Crystal  Space group  Case  experimental value  Theory  Remark  Net moment [μB/atom]
NiCa2O3F  P4/nmm  -  -  HSE06  -  0.14
Au4V  C2/m  (100) biaxial strain, ε = +3%  unstrained Au4V (I4/m): saturation moment per atom 0.2 μB (approximate, one of several experimental values)  PBEsol  -  0.00
FeMn3Hf2  R-3m  -  -  PBEsol  -  0.54
SnMnAg2S4  I-4  -  -  HSE06  -  0.00
trimanganese silicide  Pm-3n  FM ordering  -  r2SCAN  -  1.13
AlFe6Ge  P-6m2  alternating spin-up and spin-down (0001) planes  -  HISS  -  0.07
CdCr2VO6  R3  +3% uniaxial strain along [11-20]  -  r²SCAN+rVV10  -  0.70
Co4AgRu5  P4/mmm  +2% uniaxial strain along [100], other dimensions held  -  r2SCAN  doubtful  0.93